crystal & space group & case & expt. & functional & remark & result \\
\hline
BaPtS & P63/mmc & - & - & PET-OMAD-S (machine-learned potential) & - & bulk modulus 80 GPa \\
CsAgC2 & P4/mmm & - & - & LDA & - & hole mass (harmonic mean over directions) 0.749 m_e \\
LiIn$_3$P$_2$Se$_2$ & P$\bar{4}$m2, No. 115 & - & - & r²SCAN & - & density 4.564 g/cm³; mean distance to the nearest neighbour 2.549 Å; lattice constant a 4.174 Å; lattice constant c 11.93 Å; mean distance from the Li site to its 4 nearest neighbours 2.541 Å \\
In2CuGa3O6 & C2/m & +3% biaxial strain in the (001) plane & - & r²SCAN & - & volume 12.7 Å³/atom \\
CdAlB4 & Immm & - & - & PBEsol & without LO-TO splitting & highest zone-center phonon 837 cm-1 \\
Ag$_4$SrAs$_2$ & R$\bar{3}$m, No. 166 & - & - & r2SCAN+SOC & - & volume 21.0 Å³/atom \\
BaGeP$_2$S$_8$ & C2/m, No. 12 & - & - & HISS+SOC & doubtful & calculated smallest direct gap 0.934 eV \\
CaB2ZrO6 & R-3c & - & - & HSE06 & - & calculated smallest direct gap 6.363 eV \\
MgGa$_2$Se$_4$ & I$\bar{4}$2m, No. 121 & - & - & HLE16 & - & mean electronic relative permittivity 5.073; long-wavelength refractive index (mean over directions) 2.252 \\
ordered Hg$_{0.6}$Zn$_{0.4}$S & R3m, No. 160 & lattice fixed to that of Hg$_3$Zn$_2$Se$_5$ & - & HSE06 & - & calculated smallest direct gap 0.762 eV \\
ZrMoTe$_4$ & Pmmn, No. 59 & - & - & PBEsol & - & density of states within about 0.4 eV of the Fermi level 0.748 states/eV per atom \\
TiV$_2$ & I4/mmm, No. 139 & - & - & HSE06 & - & calculated band gap 0.00 eV \\
ordered In$_{0.8}$Al$_{0.2}$As & I$\bar{4}$m2, No. 119 & - & - & PBEsol & - & lowest optical phonon at the zone centre (negative if imaginary) 43.15 cm⁻¹ \\
FrRb$_3$I$_4$ & Cmmm, No. 65 & - & - & PET-MAD-S 1.6 (machine-learned potential) & - & bulk modulus 9 GPa \\
RuPt & P4/mmm, No. 123 & - & - & SevenNet-0 (machine-learned potential) & - & volume 14.8 Å³/atom \\
Ti2Rh & I4/mmm & -3% uniaxial strain along [001] & unstrained Ti2Rh (phase not stated): band gap 0 eV (a metal, no gap) & AM05 & - & calculated band gap 0.00 eV \\